DFT results

| formula | case | functional | A(¹³C) principal value (smallest in magnitude) [MHz] | middle principal component of the carbon-13 HFC tensor (ordered by magnitude) [MHz] | A(¹³C) principal value (largest in magnitude) [MHz] | core-polarization correction to the ¹³C Fermi-contact hyperfine coupling [MHz] |
|---|---|---|---|---|---|---|
| 4H-SiC | boron-boron pair (B_Si–B_Si), 4H polytype, charge -1, spin 1/2, on the hexagonal site of Si and the hexagonal site of Si, about C1 symmetry, nucleus: C with 1 B at 1.79 Å and 3 Si at 1.88 to 1.89 Å, 2.72 Å from the atom with the most spin | HSE06 | 34.6 | 34.7 | 57.8 | -7.99 |
| cubic diamond (C) | vacancy, charge +1, spin 1/2, about C2v symmetry, nucleus: C with 4 C at 1.48 to 1.55 Å, 1.48 Å from the atom with the most spin, mean of 2 alike | HSE06 | -8.55 | -14.6 | -15.1 | 1.22 |